Simulation summary

1. the reaction HCl* + O* → OH* + Cl* on Si-terminated TaSi2(10-12): rev-vdW-DF2 (remark: the surface itself rearranges) TS Cl···H distance (bond cleavage) 1.65 angstrom, transition-state H–O distance for the bond being formed 1.16 angstrom, TS imaginary mode frequency with a frozen slab (absolute value) 115 cm^-1, net charge on the adsorbate at the saddle point (Bader partitioning) -1.44 e, ΔZPE‡ (forward) 0.00 eV
2. isolated neutral Ga–Mo diatomic system, lowest electronic state found, classical scattering by the repulsive part of the potential, by centre-of-mass energy: scalar-relativistic Hartree-Fock (remark: not checked against measurements) momentum transfer cross-section σ_mt at a collision energy of 100 eV 4.39 Å², momentum transfer cross-section σ_mt at a collision energy of 300 eV 2.66 Å², momentum transfer cross-section σ_mt at a collision energy of 1000 eV 1.44 Å², momentum transfer cross-section σ_mt at a collision energy of 3000 eV 0.778 Å²